Simulation summary

formula & space group & theory & result \\
\hline
clinopyroxene CaZnGe2O6 & C2/c & r²SCAN & r2SCAN coherence fraction κC/(κP + κC) at 300 K 13 %; κL,max/κL,min at 300 K (r2SCAN, BTE) 1.78; r2SCAN BTE phonon thermal conductivity κph in the direction of poorest heat conduction at 300 K 3.15 W/(m·K); mean fractional phonon linewidth ⟨Γ/ω⟩ at T = 300 K from r²SCAN 2.4 %; largest principal value of the r2SCAN BTE lattice thermal conductivity tensor at 300 K 5.61 W/(m·K); κ-weighted median phonon MFP (r2SCAN, BTE, 300 K) 22.9 nm \\
monoclinic CsZnSb₂ & P2₁/c, monoclinic & r²SCAN & r2SCAN coherence fraction κC/(κP + κC) at 300 K 22 %; mean fractional phonon linewidth ⟨Γ/ω⟩ at T = 300 K from r²SCAN 3.2 %; largest principal value of the r2SCAN BTE lattice thermal conductivity tensor at 300 K 0.45 W/(m·K); κ-weighted median phonon MFP (r2SCAN, BTE, 300 K) 7.6 nm; direction-averaged phonon thermal conductivity of the isotopically pure crystal at 300 K from the Boltzmann transport equation with r2SCAN 0.37 W/(m·K); Γ_4ph/Γ_total of heat-carrying phonons at 300 K (r2SCAN, BTE) 16 % \\
Ba3Rh(CN)3 & P63/m & r²SCAN & r2SCAN coherence fraction κC/(κP + κC) at 300 K 11 %; κL,max/κL,min at 300 K (r2SCAN, BTE) 1.79; r2SCAN BTE phonon thermal conductivity κph in the direction of poorest heat conduction at 300 K 1.45 W/(m·K); largest principal value of the r2SCAN BTE lattice thermal conductivity tensor at 300 K 2.60 W/(m·K); κ-weighted median phonon MFP (r2SCAN, BTE, 300 K) 33.7 nm; direction-averaged phonon thermal conductivity of the isotopically pure crystal at 300 K from the Boltzmann transport equation with r2SCAN 1.84 W/(m·K) \\
double perovskite Ba₂CaTeO₆ & - & Boltzmann equation in r²SCAN & r2SCAN coherence fraction κC/(κP + κC) at 300 K 7 %; r2SCAN BTE lattice thermal conductivity at 300 K, averaged over x, y and z 2.99 W/(m·K); κL,max/κL,min at 300 K (r2SCAN, BTE) 1.00; r2SCAN BTE phonon thermal conductivity κph in the direction of poorest heat conduction at 300 K 2.99 W/(m·K); mean fractional phonon linewidth ⟨Γ/ω⟩ at T = 300 K from r²SCAN 3.0 % \\
orthorhombic CaMgSi & Pnma, orthorhombic & Boltzmann equation in r²SCAN & r2SCAN coherence fraction κC/(κP + κC) at 300 K 4 %; r2SCAN BTE lattice thermal conductivity at 300 K, averaged over x, y and z 5.59 W/(m·K); κL,max/κL,min at 300 K (r2SCAN, BTE) 1.12; r2SCAN BTE phonon thermal conductivity κph in the direction of poorest heat conduction at 300 K 5.23 W/(m·K); mean fractional phonon linewidth ⟨Γ/ω⟩ at T = 300 K from r²SCAN 1.0 % \\
tetragonal RbZn₄As₃ & P4/mmm, tetragonal & r²SCAN & r2SCAN coherence fraction κC/(κP + κC) at 300 K 11 %; mean fractional phonon linewidth ⟨Γ/ω⟩ at T = 300 K from r²SCAN 6.4 %; largest principal value of the r2SCAN BTE lattice thermal conductivity tensor at 300 K 2.00 W/(m·K); κ-weighted median phonon MFP (r2SCAN, BTE, 300 K) 9.5 nm; direction-averaged phonon thermal conductivity of the isotopically pure crystal at 300 K from the Boltzmann transport equation with r2SCAN 1.52 W/(m·K); Γ_4ph/Γ_total of heat-carrying phonons at 300 K (r2SCAN, BTE) 16 % \\